Calculated properties

| Compound | Symmetry | System | Method | Remark | Result |
|---|---|---|---|---|---|
| BaCaZn2Pb2 | P-3m1 | - | DFT-HSE06 | without LO-TO splitting | highest-frequency Γ mode without LO–TO splitting 177 1/cm |
| CdTlFCl₂ | No. 11 | - | DFT-HSE06 | doubtful: it includes the strain energy of another functional's geometry | ΔH_f -1.48 eV atom⁻¹ |
| PdKRbC₂ | No. 156 | - | DFT-PBEsol | - | atomic volume 24.7 Å³/atom |
| CrB-type AlZr | - | - | DFT-PBEsol | - | atomic volume 19.2 Å³/atom |
| AlCo₃W₂ | No. 65 | -3.6% biaxial strain in the (001) plane, other dimensions held | PET-OMat-S (machine-learned potential) | - | minimum optical phonon frequency ω_min at the Γ point (imaginary modes negative) 71.39 1/cm |
| ZnAuPt₂ | No. 25 | - | WC | - | density of states N(E) averaged over approximately E_F ± 0.2 eV 0.429 states/eV per atom; mean magnitude of the group velocity on the Fermi surface 6.111 10⁵ m/s |
| Cs2KRbAu4Se4 | Imm2 | -2% uniaxial strain along [100] | DFT-r2SCAN | - | atomic volume 33.9 Å³/atom |
| RuNi₂Nb₂Ti | No. 139 | - | DFT-PBEsol | - | density of states N(E) averaged over approximately E_F ± 0.4 eV 0.832 states/eV per atom; G_Hill 67.26 GPa; aggregate Young's modulus Y (VRH) 182.6 GPa; Γ-point frequency of the computational cell's topmost phonon branch 340.2 1/cm; Poisson's ratio from the Hill-averaged bulk and shear moduli 0.358; aggregate compressional wave velocity V_P 5.833 km s⁻¹ |
| Al₃P₂As | No. 44 | - | DFT (LDA) | - | theoretical bandgap energy 1.32 eV |
| Au₄LaSb | No. 216 | - | DFT-HSE06 | - | atomic volume 21.7 Å³/atom |
| GaMn | No. 63 | - | DFT-r2SCAN | - | minimum optical phonon frequency ω_min at the Γ point (imaginary modes negative) 78.86 1/cm |
| Pb₂HgCl₄ | No. 12 | - | SOGGA11 | - | ⟨ε_∞⟩ 3.863; orientationally averaged refractive index in the long-wavelength limit 1.965 |